Simulation summary

Sn2CGe in Pm was studied in DFT (PBEsol), where its Sn-site bond distance averaged over the first neighbor shell equals 2.796 Å. SrSnTi2O6 in Amm2 was studied in DFT (r2SCAN) (remark: doubtful), where its Sn-site bond distance averaged over the first neighbor shell equals 2.145 Å. Sn₇C in Amm2 was studied in DFT (r2SCAN) (remark: doubtful: the result may have an error that comes from the set-up or the analysis), where its Sn-site bond distance averaged over the first neighbor shell equals 2.734 Å. Within DFT (PBE), PdNiSn₂ in P2₁/m is found to have a Sn-site bond distance averaged over the first neighbor shell of 2.767 Å. Sn5SSe2Te2 in Cm was studied in DFT (PBEsol), where its Sn-site bond distance averaged over the first neighbor shell equals 3.026 Å. HfSn₃O₈ in Cm was studied in DFT (PBEsol), where its Sn-site bond distance averaged over the first neighbor shell equals 2.056 Å. Al8C3Sn3 in C2/m was studied in DFT (PBEsol), where its Sn-site bond distance averaged over the first neighbor shell equals 2.755 Å. ordered SnS₀.₅Se₀.₂₅Te₀.₂₅ in Pm was studied in rev-vdW-DF2, where its Sn-site bond distance averaged over the first neighbor shell equals 2.773 Å. Within DFT (PBEsol), ordered SnS₀.₅Te₀.₅ in Pm is found to have a Sn-site bond distance averaged over the first neighbor shell of 2.704 Å. ordered Sn₁.₅Ge₀.₅C in Cm was studied in DFT (PBEsol), where its Sn-site bond distance averaged over the first neighbor shell equals 2.233 Å. Ge₂Sn₅C₅ in Cm was studied in DFT (PBE), where its Sn-site bond distance averaged over the first neighbor shell equals 2.483 Å. Sn₂SiC₃ in Cm was studied in DFT (PBEsol), where its Sn-site bond distance averaged over the first neighbor shell equals 2.567 Å. Within r2SCAN+D3(BJ), ordered SnMoS₁.₅Te₂.₅ in Pm is found to have a Sn-site bond distance averaged over the first neighbor shell of 2.931 Å.